Calculated properties

- a free-standing (101) film of 8 cation layers cut from polar orthorhombic (Pca21) ZrO2, polar axis c, with 1 HF taken up on each face per 37 Å² cell: r2SCAN on r2SCAN+rVV10 geometries (remark: not checked against measurements; includes the effect of the field from its faces' net charge; it may have no barrier to the lower form; only metastable) excess energy per surface area (mean of both faces, relative to the crystal and free HF at 0 K) 0.700 J/m², energy relative to the bulk monoclinic (P21/c) phase and free HF at 0 K 252.5 meV per cation
- 8-cation-layer free-standing (100) slab of NaCl-type GaN (Fm-3m), (2×2) cell, 2 HF(ads)/36 Å² on each side: LDA on r2SCAN+rVV10 geometries (remark: not checked against measurements; the film left that phase as it relaxed, and what it became depends on the search) excess energy per surface area (mean of both faces, relative to the crystal and free HF at 0 K) -4.827 J/m², energy relative to the bulk wurtzite (P63mc) phase and free HF at 0 K 202.5 meV per cation, energy change from the bare film (per HF taken up, negative if favorable) -6.749 eV